DFT results

Within r2SCAN+rVV10, gamma-GeTe (Pnma) is found to have a density of 6.22 g/cm³, an energy above competing phases of 42 meV/atom and a cohesive energy of 3.31 eV/atom. As measured, GeTe (R3m) has a density of 6.19 g/cm³ (298 K) and a cohesive energy of 589 kJ/mol (heats of formation).
Hf6CoBi2 (P-62m) was studied in r2SCAN+rVV10, where its density equals 13.61 g/cm³, its energy above competing phases equals -30 meV/atom, its cohesive energy equals 5.87 eV/atom and its states at Fermi level equals 0.54 per eV per atom.
Within r2SCAN+rVV10, orthorhombic V<sub>3</sub>C<sub>2</sub> (Cmcm) is found to have a density of 6.09 g/cm³, an energy above competing phases of 21 meV/atom, a cohesive energy of 6.66 eV/atom and a states at Fermi level of 0.44 per eV per atom.
Within r2SCAN+rVV10, Mg3Se2S (Cc) is found to have a density of 2.93 g/cm³, an energy above competing phases of 39 meV/atom and a cohesive energy of 3.83 eV/atom.
Within r2SCAN+rVV10, tetragonal NiCu<sub>2</sub>Zn<sub>5</sub> (P4/mmm) is found to have a density of 8.62 g/cm³, an energy above competing phases of 31 meV/atom, a cohesive energy of 2.83 eV/atom and a states at Fermi level of 0.31 per eV per atom.
hexagonal ZrNiIr (P6<sub>3</sub>/mmc) was studied in r2SCAN, where its density equals 12.66 g/cm³, its energy above competing phases equals -10 meV/atom, its cohesive energy equals 6.51 eV/atom and its states at Fermi level equals 0.53 per eV per atom.
Within r2SCAN, cubic Ti<sub>3</sub>Al<sub>2</sub>O (P4<sub>1</sub>32) is found to have a density of 4.35 g/cm³, an energy above competing phases of -48 meV/atom, a cohesive energy of 5.29 eV/atom and a states at Fermi level of 0.38 per eV per atom.
trigonal PtBi<sub>2</sub> (P31m) was studied in r2SCAN+D4, where its density equals 12.96 g/cm³, its energy above competing phases equals 56 meV/atom and its states at Fermi level equals 0.31 per eV per atom. Measurements on PtBi2 (pyrite, Pa-3) find a density of 13.526 g/cm³ (298 K).